Simulation summary

BaSrP2Se6 (P21) (gap: HSE06, wavelength: 589, thickness: 500) was studied in an independent-particle absorption spectrum (r2SCAN+rVV10, shifted to HSE06's gap), where its Abbe number equals 12.0.

rhombohedral BiAlO3 (gap: HSE06, wavelength: 589, thickness: 500) was studied in an independent-particle absorption spectrum (r2SCAN+D4, shifted to HSE06's gap), where its Abbe number equals 23.3.

Within an independent-particle absorption spectrum (PBE, shifted to HSE06's gap), PmLuO3 (Cm) (gap: HSE06, wavelength: 589, thickness: 500) is found to have a Abbe number of 41.8.

Within an independent-particle absorption spectrum (r2SCAN+U+rVV10, shifted to HSE06's gap), scacchite (MnCl2) (R-3m) (gap: HSE06, wavelength: 589, thickness: 500) is found to have a Abbe number of 41.0.

Within an independent-particle absorption spectrum (r2SCAN+rVV10, shifted to HSE06's gap), CsTl4BrF4 (Cmmm) (gap: HSE06, wavelength: 589, thickness: 500) is found to have a Abbe number of 18.5.

Within an independent-particle absorption spectrum (r2SCAN+rVV10, shifted to HSE06's gap), K5As2O4(N3)3 (P1) (gap: HSE06, wavelength: 589, thickness: 500) is found to have a Abbe number of 28.6.

Within an independent-particle absorption spectrum (r2SCAN, shifted to HSE06's gap), Na3Lu5Au2O10 (R-3m) (gap: HSE06, wavelength: 589, thickness: 500) is found to have a Abbe number of 16.9.

Within an independent-particle absorption spectrum (r2SCAN, shifted to HSE06's gap), CaLu2O4 (Fd-3m) (gap: HSE06, wavelength: 589, thickness: 500) is found to have a Abbe number of 44.4.

K2FeAuF6 (Fm-3m) (gap: HSE06, wavelength: 589, thickness: 500) was studied in an independent-particle absorption spectrum (r2SCAN+U, shifted to HSE06's gap), where its Abbe number equals 11.8.

Within an independent-particle absorption spectrum (PBE, shifted to HSE06's gap), Ra3Dy4O9 (R32) (gap: HSE06, wavelength: 589, thickness: 500) is found to have a Abbe number of 34.9.

Within an independent-particle absorption spectrum (r2SCAN+rVV10, shifted to HSE06's gap), Pb2InBr5 (I4/mcm) (gap: HSE06, wavelength: 589, thickness: 500) is found to have a Abbe number of 11.8.

BaAl2Se4 (I422) (gap: HSE06, wavelength: 589, thickness: 500) was studied in an independent-particle absorption spectrum (r2SCAN+rVV10, shifted to HSE06's gap), where its Abbe number equals 19.5.

PrLuO3 (Cmcm) (gap: HSE06, wavelength: 589, thickness: 500) was studied in an independent-particle absorption spectrum (PBE, shifted to HSE06's gap), where its Abbe number equals 34.4.